DFT results

According to HSEsol, a (100)-oriented Hg2ZnSTe2 surface [I-4m2, #119] (d_slab = 6.5 Å) has an electron affinity of 4.1 eV.
According to r2SCAN meta-GGA, a (010)-oriented MgCdSeTe surface [Cc, #9] (d_slab = 8.8 Å) has an electron affinity of 3.6 eV.
At the PBEsol+D3 level, a (11-20)-oriented Ga2Al2NP3 surface [P3m1, #156] (d_slab = 7.3 Å) shows an electron affinity of 3.7 eV.
According to r²SCAN+D3(BJ)-ATM, the (010) surface of Cd3HgO4 [Pmn21] (12.7 Å film) has an electron affinity of 5.6 eV.
According to GGA-PBEsol, the (110) surface of BaScAgS2Se [Cmcm] (3.8 Å film) has an electron affinity of 3.5 eV.
According to r²SCAN+D3(BJ), the (100) surface of Al6PAs5 [C2] (12.0 Å film) has an electron affinity of 4.3 eV.
At the r²SCAN+SOC level, a (100)-oriented ThAsS surface [P4/nmm, #129] (d_slab = 7.9 Å) shows an electron affinity of 3.9 eV.
According to r²SCAN+rVV10, a (001)-oriented scheelite-type SrCrO4 surface (d_slab = 9.2 Å) has an electron affinity of 4.6 eV.